Computed values

Compound, Case, Theory, Remark, Initial-state O 1s binding-energy shift (relative to its element's mean in the defect-free film) [eV], Initial-state O 1s binding-energy shift (relative to the same atom without the defect) [eV]
InGaZnO4 in a low-density amorphous state at 5.53 g/cm³, "O atom (neighbours Ga at 1.85 Å (which has 4 O), Ga at 1.87 Å (4 O), In at 2.21 Å (5 O); 2.94 Å from the defect) at an O vacancy (charge 0; the missing O was bonded to 2 In and 1 Ga; nearest metals Ga at 1.8 Å, In at 1.8 Å, In at 2.7 Å, Ga at 2.9 Å and Zn at 3.3 Å)", r²SCAN, not checked against measurements; a learned potential made the glass; with the core hole its sign may differ, 0.15, 0.40